Relaxed structures from a DFT study of Ni(PF3)4 adsorbed on Al/Ni-terminated NiAl(110) precovered with 2.4 CH3 per nm²

They can include metastable forms and reference structures, such as a clean host or a free molecule. Learned potentials proposed many of the starting structures, and made any amorphous part.

A slab (Al56C4F12H12Ni57P4), relaxed in rev-vdW-DF2 with the first 56 atoms held:
145
Lattice="14.112 0 0 -4.704 11.6418 0 0 0 27.5" pbc="T T F"
Ni 0 0 6
Ni 7.056 0 6
Al 4.704 0.832 6
Al 11.76 0.832 6
Ni 2.352 1.663 6
Ni 9.408 1.663 6
Al 0 2.495 6
Al 7.056 2.495 6
Ni 4.704 3.326 6
Ni 11.76 3.326 6
Al 2.352 4.158 6
Al 9.408 4.158 6
Ni 0 4.989 6
Ni 7.056 4.989 6
Al -2.352 5.821 6
Al 4.704 5.821 6
Ni 2.352 6.652 6
Ni 9.408 6.652 6
Al 0 7.484 6
Al 7.056 7.484 6
Ni -2.352 8.316 6
Ni 4.704 8.316 6
Al 2.352 9.147 6
Al 9.408 9.147 6
Ni 0 9.979 6
Ni 7.056 9.979 6
Al -2.352 10.81 6
Al 4.704 10.81 6
Ni 3.528 0 8.037
Ni 10.584 0 8.037
Al 1.176 0.832 8.037
Al 8.232 0.832 8.037
Ni 5.88 1.663 8.037
Ni 12.936 1.663 8.037
Al 3.528 2.495 8.037
Al 10.584 2.495 8.037
Ni 1.176 3.326 8.037
Ni 8.232 3.326 8.037
Al -1.176 4.158 8.037
Al 5.88 4.158 8.037
Ni 3.528 4.989 8.037
Ni 10.584 4.989 8.037
Al 1.176 5.821 8.037
Al 8.232 5.821 8.037
Ni -1.176 6.652 8.037
Ni 5.88 6.652 8.037
Al 3.528 7.484 8.037
Al 10.584 7.484 8.037
Ni 1.176 8.316 8.037
Ni 8.232 8.316 8.037
Al -1.176 9.147 8.037
Al 5.88 9.147 8.037
Ni -3.528 9.979 8.037
Ni 3.528 9.979 8.037
Al 1.176 10.81 8.037
Al 8.232 10.81 8.037
Ni 7.065 0.002 10.04
Al 11.744 0.815 10.032
Ni 2.381 1.674 10.039
Ni 9.408 1.657 10.021
Al 2.359 4.17 10.029
Ni 7.064 4.981 10.024
Al 11.747 5.799 10.028
Ni 9.407 6.652 10.05
Ni -2.369 8.301 10.034
Ni 4.718 8.326 10.006
Ni 7.049 9.964 10.047
Al -2.346 10.811 10.037
Ni 9.404 11.629 10.022
Al 4.726 0.81 10.06
Al 0.028 2.5 10.143
Al 7.071 2.493 10.057
Ni 4.708 3.316 10.055
Ni 11.8 3.33 10.148
Al 9.42 4.149 10.073
Al 4.711 5.819 10.062
Ni 2.342 6.644 10.113
Al -0.009 7.469 10.134
Al 7.047 7.475 10.051
Al 2.353 9.142 10.087
Al 9.392 9.156 10.057
Ni 0.018 9.964 10.052
Al 4.703 10.807 10.065
Ni -0.022 4.974 10.273
Ni 12.851 1.515 11.954
Ni 5.919 1.666 11.984
Ni 8.239 3.315 11.999
Ni 1.392 3.404 12.038
Ni 3.571 4.98 11.986
Ni 10.56 4.984 12.006
Ni -1.398 6.599 12.005
Ni 5.901 6.644 11.989
Ni 8.193 8.296 11.976
Ni -3.53 9.998 11.961
Ni 3.559 9.996 12.001
Ni -1.172 11.629 11.97
Ni 5.879 11.614 11.99
Al 1.171 0.815 12.11
Al 3.616 7.506 12.104
Al 10.498 7.562 12.141
Ni 1.239 8.395 12.087
Al -1.193 9.174 12.098
Al 8.249 0.827 12.194
Al 3.608 2.421 12.161
Al 10.547 2.46 12.16
Al 5.927 4.155 12.157
Al 8.204 5.804 12.164
Al 1.159 5.916 12.217
Al 5.876 9.139 12.214
Al 1.193 10.844 12.2
Al 8.231 10.755 12.214
Al -1.119 4.023 12.369
C 11.408 6.42 13.73
C 2.68 3.593 13.763
C 1.177 6.904 14.028
H 3.137 4.552 14.085
H 10.976 5.449 14.051
H -1.67 6.456 14.127
H 1.114 8.022 14.082
H 1.643 3.572 14.158
H 3.219 2.808 14.334
H 10.852 7.186 14.31
C -1.021 3.689 14.376
H -0.588 2.697 14.575
H 0.311 6.551 14.609
H 2.099 6.64 14.571
H 12.09 3.705 14.832
H -0.4 4.443 14.889
F 5.532 4.267 15.523
F 8.271 0.413 15.593
F 10.26 1.741 15.628
F 8.451 5.759 15.643
F 5.373 1.894 15.736
P 8.987 1.469 16.52
P 5.948 3.127 16.537
F 10.428 4.892 16.654
P 8.866 4.891 16.896
Ni 7.895 3.082 17.302
F 9.648 0.454 17.534
F 4.745 3.301 17.549
F 8.816 6.041 17.978
P 7.781 2.841 19.383
F 7.071 1.56 19.97
F 9.113 2.762 20.224
F 7.033 3.928 20.245

A slab (Al56C4F12H12Ni57P4), relaxed in rev-vdW-DF2 with the first 56 atoms held:
145
Lattice="14.112 0 0 -4.704 11.6418 0 0 0 27.5" pbc="T T F"
Ni 0 0 6
Ni 7.056 0 6
Al 4.704 0.832 6
Al 11.76 0.832 6
Ni 2.352 1.663 6
Ni 9.408 1.663 6
Al 0 2.495 6
Al 7.056 2.495 6
Ni 4.704 3.326 6
Ni 11.76 3.326 6
Al 2.352 4.158 6
Al 9.408 4.158 6
Ni 0 4.989 6
Ni 7.056 4.989 6
Al -2.352 5.821 6
Al 4.704 5.821 6
Ni 2.352 6.652 6
Ni 9.408 6.652 6
Al 0 7.484 6
Al 7.056 7.484 6
Ni -2.352 8.316 6
Ni 4.704 8.316 6
Al 2.352 9.147 6
Al 9.408 9.147 6
Ni 0 9.979 6
Ni 7.056 9.979 6
Al -2.352 10.81 6
Al 4.704 10.81 6
Ni 3.528 0 8.037
Ni 10.584 0 8.037
Al 1.176 0.832 8.037
Al 8.232 0.832 8.037
Ni 5.88 1.663 8.037
Ni 12.936 1.663 8.037
Al 3.528 2.495 8.037
Al 10.584 2.495 8.037
Ni 1.176 3.326 8.037
Ni 8.232 3.326 8.037
Al -1.176 4.158 8.037
Al 5.88 4.158 8.037
Ni 3.528 4.989 8.037
Ni 10.584 4.989 8.037
Al 1.176 5.821 8.037
Al 8.232 5.821 8.037
Ni -1.176 6.652 8.037
Ni 5.88 6.652 8.037
Al 3.528 7.484 8.037
Al 10.584 7.484 8.037
Ni 1.176 8.316 8.037
Ni 8.232 8.316 8.037
Al -1.176 9.147 8.037
Al 5.88 9.147 8.037
Ni -3.528 9.979 8.037
Ni 3.528 9.979 8.037
Al 1.176 10.81 8.037
Al 8.232 10.81 8.037
Ni -0.002 0.001 10.048
Ni 2.335 1.649 10.034
Ni 9.421 1.674 10.004
Ni 11.753 3.314 10.046
Al 2.358 4.159 10.037
Ni -0.004 4.978 10.022
Ni 7.065 4.993 10.04
Al 11.744 5.806 10.033
Ni 9.407 6.647 10.023
Ni 2.381 6.663 10.039
Al 2.359 9.159 10.03
Ni 7.062 9.972 10.025
Al -2.365 10.789 10.027
Al 4.696 0.817 10.133
Al 11.75 0.822 10.051
Al -0.017 2.504 10.057
Al 7.056 2.49 10.09
Ni 4.723 3.31 10.054
Al 9.406 4.157 10.065
Al 4.726 5.8 10.06
Al 0.028 7.49 10.143
Al 7.069 7.482 10.058
Ni -2.312 8.319 10.147
Ni 4.707 8.307 10.056
Al 9.42 9.138 10.071
Al 4.712 10.809 10.065
Ni 2.344 11.633 10.111
Ni -0.023 9.963 10.272
Ni 12.896 1.643 11.976
Ni 1.173 3.347 11.96
Ni 8.265 3.346 12
Ni 3.532 4.977 11.97
Ni 10.583 4.965 11.991
Ni -1.261 6.507 11.954
Ni 5.918 6.655 11.984
Ni 8.24 8.306 11.992
Ni 1.389 8.393 12.039
Ni -3.554 9.975 12.001
Ni 3.57 9.972 11.99
Ni -1.398 11.588 12.005
Ni 5.902 11.635 11.998
Al 1.09 0.91 12.14
Al 8.32 0.855 12.102
Ni 5.937 1.74 12.094
Al 3.509 2.524 12.096
Al 1.17 5.805 12.111
Al 10.581 2.487 12.197
Al -1.177 4.104 12.213
Al 5.898 4.192 12.198
Al 8.249 5.818 12.208
Al 3.608 7.41 12.162
Al 10.547 7.451 12.164
Al 5.927 9.144 12.164
Al 8.204 10.794 12.159
Al 1.159 10.907 12.212
Al -1.121 9.015 12.374
C -2.694 11.433 13.74
C 2.688 8.596 13.755
C 5.881 0.282 14.011
H 5.817 1.402 14.067
H 3.132 9.566 14.058
H -3.14 10.477 14.081
H -1.654 11.461 14.122
H 1.656 8.568 14.162
H 1.477 0.582 14.309
H 3.246 7.831 14.336
C -1.031 8.693 14.383
H 6.8 0.022 14.558
H -0.6 7.701 14.589
H 0.31 11.573 14.591
H -2.036 8.711 14.835
H -0.412 9.448 14.896
F 10.674 3.232 15.59
F 8.564 10.867 15.551
F -0.627 1.6 15.686
F 8.611 2.025 15.658
F 5.626 9.468 15.668
F 3.63 10.542 16.412
P 12.872 0.41 16.523
P 9.916 2.215 16.525
P 5.153 10.429 16.829
Ni 10.922 0.532 17.275
F -0.048 0.24 17.549
F 9.336 3.259 17.559
F 4.982 9.333 17.955
P 11.035 0.721 19.361
F 11.799 1.954 19.982
F 9.702 0.841 20.196
F 7.023 11.223 20.203

A slab (Al56C4F12H12Ni57P4), relaxed in rev-vdW-DF2 with the first 56 atoms held:
145
Lattice="14.112 0 0 -4.704 11.6418 0 0 0 27.5" pbc="T T F"
Ni 0 0 6
Ni 7.056 0 6
Al 4.704 0.832 6
Al 11.76 0.832 6
Ni 2.352 1.663 6
Ni 9.408 1.663 6
Al 0 2.495 6
Al 7.056 2.495 6
Ni 4.704 3.326 6
Ni 11.76 3.326 6
Al 2.352 4.158 6
Al 9.408 4.158 6
Ni 0 4.989 6
Ni 7.056 4.989 6
Al -2.352 5.821 6
Al 4.704 5.821 6
Ni 2.352 6.652 6
Ni 9.408 6.652 6
Al 0 7.484 6
Al 7.056 7.484 6
Ni -2.352 8.316 6
Ni 4.704 8.316 6
Al 2.352 9.147 6
Al 9.408 9.147 6
Ni 0 9.979 6
Ni 7.056 9.979 6
Al -2.352 10.81 6
Al 4.704 10.81 6
Ni 3.528 0 8.037
Ni 10.584 0 8.037
Al 1.176 0.832 8.037
Al 8.232 0.832 8.037
Ni 5.88 1.663 8.037
Ni 12.936 1.663 8.037
Al 3.528 2.495 8.037
Al 10.584 2.495 8.037
Ni 1.176 3.326 8.037
Ni 8.232 3.326 8.037
Al -1.176 4.158 8.037
Al 5.88 4.158 8.037
Ni 3.528 4.989 8.037
Ni 10.584 4.989 8.037
Al 1.176 5.821 8.037
Al 8.232 5.821 8.037
Ni -1.176 6.652 8.037
Ni 5.88 6.652 8.037
Al 3.528 7.484 8.037
Al 10.584 7.484 8.037
Ni 1.176 8.316 8.037
Ni 8.232 8.316 8.037
Al -1.176 9.147 8.037
Al 5.88 9.147 8.037
Ni -3.528 9.979 8.037
Ni 3.528 9.979 8.037
Al 1.176 10.81 8.037
Al 8.232 10.81 8.037
Ni 9.415 1.66 10.039
Al 7.07 2.489 10.047
Ni 4.704 3.316 10.047
Ni 11.763 3.321 10.042
Ni 7.069 4.992 10.044
Al 11.762 5.803 10.025
Ni -2.366 8.303 10.032
Ni 4.726 8.295 10.036
Al 2.376 9.144 10.03
Ni 0.007 9.984 10.018
Al -2.351 10.805 10.039
Ni 2.358 11.638 10.046
Ni 9.402 11.624 10.03
Al 4.719 0.816 10.057
Al 11.761 0.818 10.054
Ni 2.368 1.669 10.053
Al 0.018 2.486 10.087
Al 9.43 4.143 10.08
Al 2.36 4.156 10.06
Al 4.709 5.817 10.119
Ni 9.408 6.64 10.082
Al -0.012 7.479 10.137
Al 7.059 7.469 10.054
Al 9.385 9.14 10.088
Ni 7.063 9.949 10.059
Al 4.708 10.813 10.064
Ni 0.039 5.016 10.178
Ni 2.331 6.624 10.158
Ni 10.598 0.015 11.997
Ni 12.91 1.588 12
Ni 5.913 1.652 11.974
Ni 1.252 3.32 12.04
Ni 8.241 3.291 11.987
Ni 3.525 4.938 12.037
Ni 10.623 4.984 12.036
Ni -1.337 6.554 12.032
Ni 1.262 8.439 11.956
Ni -3.497 9.986 11.974
Ni 3.505 9.997 11.989
Ni -1.18 11.624 11.966
Al 1.162 0.795 12.132
Al 3.589 2.414 12.149
Al -1.134 4.028 12.102
Al 5.912 4.124 12.119
Al 8.248 5.74 12.123
Ni 5.934 6.693 12.075
Al 10.558 7.551 12.109
Ni 8.172 8.272 12.07
Al -1.151 9.159 12.117
Al 5.82 9.22 12.12
Al 8.252 0.824 12.199
Al 10.588 2.484 12.192
Al 3.572 7.497 12.159
Al 1.167 10.847 12.217
Al 8.241 10.778 12.185
Al 1.123 5.927 12.38
C 2.736 3.557 13.741
C 11.399 6.374 13.749
C 7.482 6.94 13.767
H 1.677 3.527 14.08
H 3.153 4.53 14.076
H 10.975 5.406 14.096
H -1.674 6.426 14.139
H 6.434 6.882 14.133
H 7.882 7.92 14.112
H 8.034 6.171 14.346
H 10.847 7.158 14.31
H 3.255 2.791 14.353
C 1.031 6.257 14.39
H 0.555 7.228 14.595
H 2.037 6.288 14.838
H 0.45 5.47 14.898
F -0.898 3.369 15.545
F 9.67 0.023 15.645
F 1.128 0.853 15.558
F 10.851 3.04 15.63
F 6.479 9.812 15.563
F 9.679 10.261 15.618
P 12.139 2.651 16.459
P 6.172 11.074 16.465
P -4.514 11.596 16.457
Ni 12.442 0.681 17.097
F 12.023 3.781 17.561
F 5.333 10.33 17.58
F -3.447 11.218 17.56
P 12.448 0.682 19.197
F 11.171 1.191 19.972
F -0.581 1.536 19.962
F 7.947 10.962 19.967

A slab (Al56C4F12H12Ni57P4), relaxed in rev-vdW-DF2 with the first 56 atoms held:
145
Lattice="14.112 0 0 -4.704 11.6418 0 0 0 27.5" pbc="T T F"
Ni 0 0 6
Ni 7.056 0 6
Al 4.704 0.832 6
Al 11.76 0.832 6
Ni 2.352 1.663 6
Ni 9.408 1.663 6
Al 0 2.495 6
Al 7.056 2.495 6
Ni 4.704 3.326 6
Ni 11.76 3.326 6
Al 2.352 4.158 6
Al 9.408 4.158 6
Ni 0 4.989 6
Ni 7.056 4.989 6
Al -2.352 5.821 6
Al 4.704 5.821 6
Ni 2.352 6.652 6
Ni 9.408 6.652 6
Al 0 7.484 6
Al 7.056 7.484 6
Ni -2.352 8.316 6
Ni 4.704 8.316 6
Al 2.352 9.147 6
Al 9.408 9.147 6
Ni 0 9.979 6
Ni 7.056 9.979 6
Al -2.352 10.81 6
Al 4.704 10.81 6
Ni 3.528 0 8.037
Ni 10.584 0 8.037
Al 1.176 0.832 8.037
Al 8.232 0.832 8.037
Ni 5.88 1.663 8.037
Ni 12.936 1.663 8.037
Al 3.528 2.495 8.037
Al 10.584 2.495 8.037
Ni 1.176 3.326 8.037
Ni 8.232 3.326 8.037
Al -1.176 4.158 8.037
Al 5.88 4.158 8.037
Ni 3.528 4.989 8.037
Ni 10.584 4.989 8.037
Al 1.176 5.821 8.037
Al 8.232 5.821 8.037
Ni -1.176 6.652 8.037
Ni 5.88 6.652 8.037
Al 3.528 7.484 8.037
Al 10.584 7.484 8.037
Ni 1.176 8.316 8.037
Ni 8.232 8.316 8.037
Al -1.176 9.147 8.037
Al 5.88 9.147 8.037
Ni -3.528 9.979 8.037
Ni 3.528 9.979 8.037
Al 1.176 10.81 8.037
Al 8.232 10.81 8.037
Ni 7.065 0.002 10.04
Al 11.744 0.816 10.032
Ni 2.381 1.674 10.039
Ni 9.407 1.657 10.021
Al 2.359 4.17 10.029
Ni 7.064 4.982 10.024
Al 11.747 5.799 10.029
Ni 9.407 6.653 10.05
Ni -2.369 8.301 10.034
Ni 4.718 8.326 10.006
Ni 7.049 9.965 10.047
Al -2.346 10.811 10.037
Ni 9.404 11.63 10.022
Al 4.726 0.81 10.06
Al 0.028 2.501 10.143
Al 7.071 2.494 10.058
Ni 4.708 3.316 10.055
Ni 11.8 3.33 10.148
Al 9.42 4.149 10.073
Al 4.711 5.819 10.063
Ni 2.342 6.644 10.113
Al -0.009 7.47 10.134
Al 7.047 7.475 10.051
Al 2.353 9.143 10.087
Al 9.391 9.156 10.057
Ni 0.017 9.964 10.052
Al 4.703 10.808 10.065
Ni -0.022 4.975 10.272
Ni 12.851 1.516 11.954
Ni 5.919 1.667 11.984
Ni 8.239 3.316 11.999
Ni 1.391 3.405 12.038
Ni 3.57 4.98 11.986
Ni 10.559 4.984 12.006
Ni -1.399 6.599 12.006
Ni 5.901 6.645 11.989
Ni 8.193 8.296 11.976
Ni -3.53 9.999 11.961
Ni 3.559 9.997 12.001
Ni -1.173 11.629 11.97
Ni 5.878 11.615 11.99
Al 1.171 0.816 12.11
Al 3.616 7.506 12.104
Al 10.498 7.563 12.142
Ni 1.239 8.396 12.087
Al -1.193 9.175 12.098
Al 8.248 0.828 12.195
Al 3.608 2.421 12.161
Al 10.546 2.46 12.16
Al 5.926 4.156 12.157
Al 8.204 5.805 12.163
Al 1.158 5.917 12.216
Al 5.876 9.14 12.214
Al 1.192 10.845 12.2
Al 8.23 10.756 12.214
Al -1.12 4.024 12.37
C 11.407 6.423 13.731
C 2.681 3.598 13.762
C 1.178 6.908 14.026
H 3.138 4.556 14.082
H 10.975 5.453 14.052
H -1.67 6.458 14.128
H 1.118 8.026 14.08
H 1.644 3.576 14.157
H 3.219 2.813 14.333
H 10.851 7.19 14.311
C -1.021 3.692 14.377
H -0.592 2.698 14.577
H 0.311 6.558 14.608
H 2.1 6.643 14.57
H 12.091 3.711 14.835
H -0.397 4.444 14.889
F 5.518 4.288 15.532
F 8.269 0.436 15.602
F 10.255 1.769 15.635
F 8.445 5.774 15.632
F 5.368 1.913 15.739
P 8.982 1.495 16.528
P 5.94 3.146 16.543
F 10.419 4.919 16.659
P 8.855 4.916 16.893
Ni 7.887 3.107 17.306
F 9.646 0.482 17.543
F 4.736 3.313 17.556
F 8.797 6.073 17.967
P 7.775 2.875 19.388
F 7.042 1.611 19.982
F 9.108 2.774 20.226
F 7.051 3.98 20.248

A slab (Al56C4F12H12Ni57P4), relaxed in rev-vdW-DF2 with the first 56 atoms held:
145
Lattice="14.112 0 0 -4.704 11.6418 0 0 0 27.5" pbc="T T F"
Ni 0 0 6
Ni 7.056 0 6
Al 4.704 0.832 6
Al 11.76 0.832 6
Ni 2.352 1.663 6
Ni 9.408 1.663 6
Al 0 2.495 6
Al 7.056 2.495 6
Ni 4.704 3.326 6
Ni 11.76 3.326 6
Al 2.352 4.158 6
Al 9.408 4.158 6
Ni 0 4.989 6
Ni 7.056 4.989 6
Al -2.352 5.821 6
Al 4.704 5.821 6
Ni 2.352 6.652 6
Ni 9.408 6.652 6
Al 0 7.484 6
Al 7.056 7.484 6
Ni -2.352 8.316 6
Ni 4.704 8.316 6
Al 2.352 9.147 6
Al 9.408 9.147 6
Ni 0 9.979 6
Ni 7.056 9.979 6
Al -2.352 10.81 6
Al 4.704 10.81 6
Ni 3.528 0 8.037
Ni 10.584 0 8.037
Al 1.176 0.832 8.037
Al 8.232 0.832 8.037
Ni 5.88 1.663 8.037
Ni 12.936 1.663 8.037
Al 3.528 2.495 8.037
Al 10.584 2.495 8.037
Ni 1.176 3.326 8.037
Ni 8.232 3.326 8.037
Al -1.176 4.158 8.037
Al 5.88 4.158 8.037
Ni 3.528 4.989 8.037
Ni 10.584 4.989 8.037
Al 1.176 5.821 8.037
Al 8.232 5.821 8.037
Ni -1.176 6.652 8.037
Ni 5.88 6.652 8.037
Al 3.528 7.484 8.037
Al 10.584 7.484 8.037
Ni 1.176 8.316 8.037
Ni 8.232 8.316 8.037
Al -1.176 9.147 8.037
Al 5.88 9.147 8.037
Ni -3.528 9.979 8.037
Ni 3.528 9.979 8.037
Al 1.176 10.81 8.037
Al 8.232 10.81 8.037
Ni -0.001 0.001 10.05
Ni 2.335 1.648 10.034
Ni 9.422 1.675 10.006
Ni 11.753 3.313 10.048
Al 2.358 4.158 10.036
Ni -0.005 4.976 10.021
Ni 7.067 4.992 10.041
Al 11.743 5.805 10.033
Ni 9.407 6.646 10.024
Ni 2.382 6.664 10.035
Al 2.359 9.16 10.028
Ni 7.063 9.971 10.025
Al -2.364 10.789 10.028
Al 4.695 0.816 10.135
Al 11.751 0.822 10.052
Al -0.017 2.503 10.056
Al 7.057 2.49 10.089
Ni 4.723 3.309 10.053
Al 9.407 4.156 10.066
Al 4.728 5.799 10.058
Al 0.028 7.491 10.142
Al 7.07 7.483 10.058
Ni -2.312 8.319 10.148
Ni 4.709 8.307 10.054
Al 9.42 9.139 10.072
Al 4.711 10.809 10.063
Ni 2.342 11.633 10.112
Ni -0.023 9.964 10.274
Ni 12.898 1.645 11.977
Ni 1.174 3.347 11.959
Ni 8.264 3.346 12.002
Ni 3.532 4.976 11.966
Ni 10.583 4.963 11.993
Ni -1.26 6.506 11.953
Ni 5.919 6.654 11.983
Ni 8.241 8.307 11.993
Ni 1.395 8.392 12.039
Ni -3.553 9.974 12.003
Ni 3.57 9.972 11.987
Ni -1.4 11.587 12.008
Ni 5.9 11.632 11.991
Al 1.09 0.91 12.144
Al 8.319 0.855 12.102
Ni 5.939 1.742 12.09
Al 3.509 2.523 12.099
Al 1.172 5.806 12.1
Al 10.58 2.487 12.212
Al -1.176 4.104 12.214
Al 5.897 4.191 12.199
Al 8.25 5.818 12.207
Al 3.611 7.41 12.152
Al 10.548 7.449 12.162
Al 5.927 9.143 12.164
Al 8.204 10.795 12.163
Al 1.158 10.906 12.215
Al -1.118 9.014 12.373
C -2.704 11.418 13.741
C 2.693 8.595 13.755
C 5.883 0.272 14.017
H 5.814 1.391 14.067
H 3.135 9.565 14.067
H -3.143 10.454 14.07
H -1.668 11.451 14.134
H 1.663 8.553 14.168
H 1.452 0.554 14.314
H 3.271 7.829 14.313
C -1.023 8.685 14.381
H 6.806 0.017 14.563
H -0.593 7.691 14.582
H 0.316 11.562 14.603
H -2.025 8.701 14.837
H -0.401 9.437 14.894
F 1.209 5.745 15.378
F 3.567 5.685 15.762
P 2.223 5.664 16.589
F 2.142 4.108 16.84
F 1.701 9.848 16.824
F 3.964 9.095 16.873
F -1.134 7.226 17.581
P 2.628 8.905 17.693
Ni 1.977 6.982 18.193
P -0.051 7.048 18.712
F 2.938 9.925 18.856
F -0.694 5.81 19.448
F 4.661 6.179 19.689
F -0.558 8.178 19.69
P 3.093 6.293 19.824
F 2.812 4.85 20.395
F 3.045 7.088 21.186
